Simulation summary

| crystal | system | theory | remark | activation barrier relative to the adsorbed reactant [eV] |
|---|---|---|---|---|
| reaction CH3C(CH2)CH2* → tmm* + H* on Al-terminated θ-CuAl2(001) | tmm: trimethylenemethane | optB88-vdW//rev-vdW-DF2 | the same calculation in rev-vdW-DF2 missed its lab check | 1.03 |
| the reaction CH3N(CH3)CH2CN(CH3)CH3* → CH3N(CH2)CH2CN(CH3)CH3* + H* on Ni(111) | - | rev-vdW-DF2 | this method missed its lab check | 0.75 |